Calculated properties

1. ordered MoSe₀.₇₅Te₁.₂₅ (Cm), As substituting for Te (As_Te) (site 3 of 5), 5% As substitution: rVV10 lattice constant a 28.17 Å, lattice constant b 3.507 Å, lattice constant c 6.070 Å, mean distance from the doped site to its 3 nearest neighbours 2.575 Å, change in volume per atom -1.177 %
2. MoC, (10-10) film, with a thickness of about 10 Å: GGA-PBE lattice constant a 2.911 Å, lattice constant b 5.707 Å, mean distance to the nearest neighbour 2.148 Å, height between the outermost atoms 8.689 Å
3. Au₂AgSn (P6̄m2), Al substituting for Sn (Al_Sn), 1 in every 8 substituted: LDA lattice constant a 4.124 Å, lattice constant c 5.516 Å, mean distance from the doped site to its 6 nearest neighbours 2.620 Å, change in volume per atom -1.254 %
4. Bi₂Se₃ (C2/m): PBE+D3(BJ) lattice constant a 7.178 Å, lattice constant b 4.143 Å, lattice constant c 9.787 Å, density 7.704 g/cm³, mean distance to the nearest neighbour 2.904 Å, mean distance from Se to its 3 nearest neighbours 2.931 Å [observed: Bi2Se3 (R-3m): density 7.27 g/cm³ (solid at its melting point)]
5. Sc₄Co₇Ge₆ (Im3̄m): LDA lattice constant a 7.660 Å [observed: a = 7.85 Å (U4Re7Si6 type)]
6. Ca₄InBi (P4mm): r²SCAN lattice constant a 4.892 Å, lattice constant c 8.516 Å, density 3.945 g/cm³, mean distance to the nearest neighbour 3.244 Å, mean distance from Ca to its 12 nearest neighbours 3.689 Å
7. Zn₄SSeTe₂ (Amm2), Cu substituting for Zn (Cu_Zn) (next to 2 Se and 2 Te), 12.5% Cu substitution: GGA-PBE lattice constant a 4.148 Å, lattice constant b 8.196 Å, lattice constant c 11.83 Å, mean distance from the doped site to its 4 nearest neighbours 2.495 Å, change in volume per atom -1.772 %
8. LiAgCl₂ (R3̄m), Mg substituting for Li (Mg_Li), 1 in every 7 substituted: GGA-PBEsol lattice constant a 3.669 Å, lattice constant c 22.16 Å, mean distance from the doped site to its 6 nearest neighbours 2.488 Å, change in volume per atom 1.403 %